First-principles data

compound; space group; functional; result
Mn(NH2)2F2; C2/m; DFT-HSE06; calculated direct gap E_g^dir 3.16 eV
Sr3Ca5Mn7FeO24; Cm; r²SCAN+U; atomic volume 10.7 Å³/atom